Computed values

Mg2Lu2Zr [I4/mmm]
functional: r2SCAN
formation energy: -0.05 eV/atom

trigonal Ta2Ru [P-3m1]
functional: r2SCAN+SOC
remark: doubtful: it includes the strain energy of another functional's geometry
formation energy: -0.33 eV/atom

orthorhombic ordered CdS0.5Se0.5 [Pmc2_1]
functional: PET-OMat-S+D3(BJ) (machine-learned potential)
formation energy: -0.62 eV/atom

monoclinic Ge2BiSbSe5 [Cm]
functional: r2SCAN
volumetric mass density: 5.829 g/cm3
mean nearest-neighbour distance: 2.610 angstrom
lattice parameter along the a axis: 12.87 angstrom
b lattice parameter: 5.759 angstrom
lattice parameter c: 9.090 angstrom
angle β between the conventional lattice vectors a and c: 132.6 °

MgLiVO4 [Cmcm]
functional: PBEsol
maximum phonon frequency at Γ (simulation cell): 905.1 cm-1

Ga2Al5P4As3 [R3m]
functional: r2SCAN
formation energy: -0.63 eV/atom

LiCdPTe4 [I-4], -2.4% uniaxial strain along [110], other dimensions held
functional: LDA
calculated band-gap energy: 0.26 eV

monoclinic ordered Sc0.25Ga0.25Al0.5N [Cm]
functional: PBEsol
bulk modulus K: 179 GPa